First-principles data

DFT (LDA) run on trigonal Sn3Ge2Si (space group P3m1) finished: lowest optical phonon frequency at Γ (imaginary shown as negative) = 44.19 cm-1
DFT (PBE) run on trigonal ZnSiN2 (space group P3m1), at p = 9 GPa finished: lowest optical phonon frequency at Γ (imaginary shown as negative) = 158.3 cm-1
DFT (PBEsol) run on monoclinic B5AlP4As2 (space group Cm) finished: lowest optical phonon frequency at Γ (imaginary shown as negative) = 145.9 cm-1, mean electronic dielectric constant ε∞ = 10.23, long-wavelength index of refraction (isotropic average) = 3.198
GFN1-xTB (tight binding) run on InGa3O6 (space group R3), +1.2% uniaxial strain along [0001] finished: lowest optical phonon frequency at Γ (imaginary shown as negative) = 79.44 cm-1
DFT (LDA) run on ZrS2, 2D sheet, uniaxially strained by -0.75% along a shortest lattice vector finished: lowest optical phonon frequency at Γ (imaginary shown as negative) = 161.2 cm-1
DFT (PBEsol) run on strontiofluorite (SrF2), +2% biaxial (110) strain at constant perpendicular cell length finished: lowest optical phonon frequency at Γ (imaginary shown as negative) = 186.7 cm-1, mean electronic dielectric constant ε∞ = 2.251, long-wavelength index of refraction (isotropic average) = 1.500 [expt.: unstrained SrF2 (Fm-3m): refractive index 1.4392 (at 546 nm, 288 K); unstrained SrF2 (fluorite, Fm-3m): electronic permittivity 2.07 (80 K)]
PET-OMat-S (machine-learned potential) run on La3Fe2AlO9 (space group Cmmm) finished: lowest optical phonon frequency at Γ (imaginary shown as negative) = -111.3 cm-1
DFT (r2SCAN) run on α-PbO2-type SnO2 (space group Pbcn), -2.25% strain along the [100] axis, no transverse cell relaxation finished: lowest optical phonon frequency at Γ (imaginary shown as negative) = 146.5 cm-1, mean electronic dielectric constant ε∞ = 4.125, long-wavelength index of refraction (isotropic average) = 2.031 [expt.: unstrained SnO2 (cassiterite, P42/mnm): refractive index 2.04 (at 589 nm, mean over polarisations); unstrained SnO2 (rutile, P42/mnm): electronic permittivity 4 (directional average)]
PBE+D3(BJ) run on trigonal Al4Te2SeS (space group P3m1), (0001) in-plane biaxial strain of -1.6% finished: lowest optical phonon frequency at Γ (imaginary shown as negative) = 22.63 cm-1
DFT (PBE) run on tetragonal WCoSi4 (space group P4/mmm) finished: lowest optical phonon frequency at Γ (imaginary shown as negative) = 154.3 cm-1
DFT (PBEsol) run on half-Heusler ScPtSb finished: lowest optical phonon frequency at Γ (imaginary shown as negative) = 158.2 cm-1
rigid-ion Morse (force field) run on orthorhombic SrSnO3 (space group Imma), (001) in-plane biaxial strain of -3% finished: lowest optical phonon frequency at Γ (imaginary shown as negative) = 65.25 cm-1
SevenNet-0 (machine-learned potential) run on tetragonal Ba3SrZr2Pb2O12 (space group I4mm) finished: lowest optical phonon frequency at Γ (imaginary shown as negative) = -129.4 cm-1
PET-OMat-S (machine-learned potential) run on rhombohedral Al2PSb (space group R3m), at p = 2 GPa finished: lowest optical phonon frequency at Γ (imaginary shown as negative) = 65.09 cm-1
DFT (LDA) run on orthorhombic HfGeO4 (space group Cmmm), (001) in-plane biaxial strain of -3% (remark: doubtful) finished: lowest optical phonon frequency at Γ (imaginary shown as negative) = 58.27 cm-1
PW91 run on KMgAs (space group P4/nmm), +3% biaxial strain in the (100) plane, other dimensions held finished: lowest optical phonon frequency at Γ (imaginary shown as negative) = 85.01 cm-1
DFT (PBEsol) run on WSSe, 2D sheet finished: lowest optical phonon frequency at Γ (imaginary shown as negative) = 202.3 cm-1
DFT (PBEsol) run on wurtzite AlN finished: lowest optical phonon frequency at Γ (imaginary shown as negative) = 234.4 cm-1, mean electronic dielectric constant ε∞ = 4.581 [expt.: electronic permittivity 4.6]
DFT (PBEsol) run on B2 AlPd (space group Pm-3m), [110] axis strained uniaxially by -0.8% finished: lowest optical phonon frequency at Γ (imaginary shown as negative) = 235.0 cm-1
PET-OMat-S (machine-learned potential) run on monoclinic Ru3Ir2Co (space group C2/m) finished: lowest optical phonon frequency at Γ (imaginary shown as negative) = 105.1 cm-1
vdW-DF-cx run on NaPt2 (space group Fd-3m), on the lattice of NaAg2 finished: lowest optical phonon frequency at Γ (imaginary shown as negative) = 66.19 cm-1
WC run on tetragonal Li2NbSe2 (space group P-4m2), at the lattice parameters of Li2CrSe2 finished: lowest optical phonon frequency at Γ (imaginary shown as negative) = 69.89 cm-1
MACE-MPA-0 (machine-learned potential) run on Ba2GaTaO6 (space group P4/mmm), +1.2% biaxial strain in the (100) plane finished: lowest optical phonon frequency at Γ (imaginary shown as negative) = -83.73 cm-1
DFT (LDA) run on hexagonal MoTe2, (0001) in-plane biaxial strain of +2% finished: lowest optical phonon frequency at Γ (imaginary shown as negative) = 25.49 cm-1